Computed values

Task: estimate the r2SCAN+rVV10 result for a Sn atom (bonded to 4 Cl, and to Ir of the surface) of intact adsorbed SnCl4 on Ir(111) with one fcc-bound O atom per four top-layer Ir atoms (2×2 periodicity) (at a coverage of 0.98/nm²) (remark: at best metastable, as a reacted form is lower).
Answer: smallest bonded Sn–Cl distance 2.32 Å, longest Sn–Cl bond length 2.71 Å, Sn–Ir bond length to the surface 2.60 Å and vertical offset Δz from the highest non-H atom of the pre-adsorption surface 1.4 Å